SiH₃CH₃(a) → CH₃(a) + SiH₃(a) on Si-terminated CoSi₂(111) with 1.8 adsorbed PF₃ per nm², periodic surface cell of 1.12 square nanometres / RPBE//rev-vdW-DF2 / reverse barrier height, E_b,rev, from products at infinite separation on the surface: 2.21 eV / transition-state level on the energy profile, with the gas-phase reactant as zero: 2.04 eV / change in apparent activation energy relative to the clean surface, both measured from the gas phase: -0.06 eV